| Crystal | Symmetry | Case | Method | Remark | ²⁹Si a<sub>iso</sub> [MHz] | Axial spin-dipolar term b of the ²⁹Si A-tensor (A∥ = a<sub>iso</sub> + 2b) [MHz] |
|---|---|---|---|---|---|---|
| diamond cubic silicon | Fd-3m | B<sub>Si</sub>-Mn<sub>i</sub> associate, charge +1, spin 5/2, about C3v symmetry, nucleus: Si with 4 Si at 2.35 to 2.36 Å, 4.64 Å from the atom with the most spin, mean of 3 alike | DD-PBE0 on HSE06 geometries | the isotropic part lacks core polarization | -1.95 | -0.33 |